With HSE06 hybrid DFT, we obtain for interstitial Ti in monoclinic HfO2 (charge +3, spin 1/2, about C1 symmetry, nucleus: Hf with 7 O at 2.02 to 2.28 Å, 3.44 Å from the atom with the most spin) (remark: hardly checked against measurements for such a metal; the isotropic part lacks core polarization) a ¹⁷⁷Hf isotropic hyperfine parameter a_iso of 6.06 MHz and a ¹⁷⁷Hf anisotropic hyperfine parameter b (A∥ = a + 2b) of 0.32 MHz.